LiSrTiH6 (space group F-43m), Pt incorporated on the Ti sublattice, 1-in-4 replacement by PBE → theoretical widest gap near the Fermi level 1.717 eV, theoretical gap between filled and empty levels 0.000 eV
In2S3 (space group R-3m), sheet, 2 layers by HSE06 → theoretical smallest direct gap 1.999 eV; vs expt.: bulk In2S3 (β, tetragonal, spinel type, I41/amd): smallest direct gap = 2.03 eV
Co (cobalt metal), thin (0001)-oriented layer, thickness ≈ 10 Å by PBE → work function 4.97 eV
MoSeTe (space group P63mc), 2D slab, 3-layer by rev-vdW-DF2 (remark: doubtful) → ionization energy 3.78 eV